TiCpCl3 adsorbed on Al-terminated Al3Ti(110) precovered with 7.1 CH3 per nm², supercell area of 1.4 nm² by rev-vdW-DF2 (remark: an adsorbed state may be short-lived; the layer has a lower arrangement that the search missed; the layer is metastable) -> work function change on adsorption -0.32 eV, highest harmonic wavenumber of the adsorbate 3169 cm-1